Calculated properties

| crystal | functional | remark | result |
|---|---|---|---|
| gas-phase reaction ZnMe(OEt) → ZnHMe + MeCHO | ωB97M-V//PBE0-D3(BJ) | not checked against measurements | reaction enthalpy at 298 K 98.5 kJ/mol; Gibbs energy of reaction at 298 K and 1 bar 58 kJ/mol; Gibbs energy of reaction at 500 K and 1 bar 28 kJ/mol; Gibbs energy of reaction at 700 K and 1 bar -2 kJ/mol |
| gas-phase reaction Mo(OtBu)6 + NH3 → Mo(NH2)(OtBu)5 + tBuOH | PBE0-D3(BJ) | not checked against measurements | reaction enthalpy at 298 K 37.4 kJ/mol; reaction entropy at 298 K and 1 bar 42 J/(mol K) |
| gas-phase reaction WBr5 + H2 → WHBr4 + HBr | CCSD(T)//PBE0-D3(BJ) | not checked against measurements; spin-orbit coupling is treated only roughly | reaction enthalpy at 298 K 76.6 kJ/mol |
| gas-phase protolysis Ru(C2H5)Cp(CO)2 + CH3OH → Ru(C2H5)(CH3O)(CO)2 + CpH | r²SCAN-D4//ωB97X-D3(BJ) | the same calculation in ωB97M-V missed its lab check on transition metals' reaction enthalpies | reaction enthalpy at 298 K 137.5 kJ/mol |
| metathesis reaction TiF$_{4}$ + BCl$_{3}$ → TiClF$_{3}$ + BCl$_{2}$F in the gas phase | CCSD(T)//ωB97X-D3(BJ) | not checked against measurements | reaction enthalpy at 298 K -36.4 kJ/mol |
| vapor-phase conversion of SiH$_{2}$Cl$_{2}$ and OH into SiHCl$_{2}$ and H$_{2}$O by an abstraction mechanism | ωB97M-V//ωB97X-D3(BJ) | - | reaction enthalpy at 298 K -103.7 kJ/mol; Gibbs energy of reaction at 100 °C and 1 bar -109.3 kJ/mol; Gibbs energy of reaction at 200 °C and 1 bar -110.7 kJ/mol; Gibbs energy of reaction at 300 °C and 1 bar -112.0 kJ/mol; Gibbs energy of reaction at 400 °C and 1 bar -113.2 kJ/mol |
| gas-phase reaction BMe2(tBu) → BHMe2 + Me2C=CH2 | PBE0-D3(BJ) | not checked against measurements | reaction enthalpy at 298 K 116.2 kJ/mol; reaction entropy at 298 K and 1 bar 171 J/(mol K) |
| the gas-phase insertion ScBr3 + SiCl2 → Sc(SiBrCl2)Br2 | PW6B95-D3(BJ)//ωB97X-D3(BJ) | the same calculation in ωB97M-V missed its lab check on transition metals' reaction enthalpies; the bond is only partly broken in the product | reaction enthalpy at 298 K -93.8 kJ/mol |